[PBE0@PBE] In3AlN4 (Pm): calculated band-gap energy = 1.85 eV
[DFT-PBEsol] CoPtSi2 (P21), (001) slab, 9.4 Å thin film: calculated band-gap energy = 0.00 eV
[PBE0@PBE] Sb4SSeTe4 (Cm), atomically thin sheet, 2 ML: calculated band-gap energy = 1.15 eV
[DFT-PBEsol] Sc4Se2Te3S, atomically thin sheet: calculated band-gap energy = 0.27 eV
[DFT-PBEsol] Zr2PdZn, (110)-oriented film, roughly 10 Å in thickness, outermost Pd sites occupied by Co: calculated band-gap energy = 0.00 eV
[DFT-HSE06] KCl (potassium chloride), (110) slab, 6.8 Å thin film: calculated band-gap energy = 5.26 eV; vs measured: bulk KCl (rock-salt, Fm-3m): band gap 8.5 eV (approximate)
[HSE06@PBE] HAlO2, sheet: calculated band-gap energy = 5.92 eV
[DFT-PBE] ZnSnAs2 (zinc tin arsenide) (P3m1), (11-20) slab, 8.4 Å thin film: calculated band-gap energy = 0.54 eV; vs measured: bulk ZnSnAs2 (chalcopyrite, I-42d): band gap 0.73 eV (at Γ)
[HSEsol] 4H diamond (C) (P63/mmc): calculated band-gap energy = 5.66 eV; vs measured: C (phase not stated): band gap 5.3 eV
[rSCAN] WRuIr2O8 (P2/m): calculated band-gap energy = 0.00 eV
[HSE06@PBE] MoSeTe (R3m), atomically thin sheet, 2 ML: calculated band-gap energy = 1.20 eV
[HSE06@PBE] InAlSe3 (R3c), (11-20) slab, 13.3 Å thin film: calculated band-gap energy = 1.65 eV
[HSEsol] GaAlNP (P3m1), (11-20) slab, 5.2 Å thin film: calculated band-gap energy = 2.03 eV
[DFT-HSE06] InGaAlAs3 (Imm2), (100) slab, 4.2 Å thin film: calculated band-gap energy = 2.16 eV
[SCAN] beta-silicon nitride: calculated band-gap energy = 4.88 eV; vs measured: Si3N4 (amorphous): band gap 5.0 eV (stoichiometric)
[HSE06@PBE] TaPO5, (100)-oriented film, ~10 Å thick, indexed on the ordered crystal's axes: calculated band-gap energy = 4.49 eV